Computed values

Task: estimate the revTPSS result for Pd₄Au₃ (Immm).
Answer: net spin moment 0.0 μB per atom

Task: estimate the r2SCAN+U result for Ca₂MnZrO₆ (P2₁/c).
Answer: net spin moment 0.0 μB per atom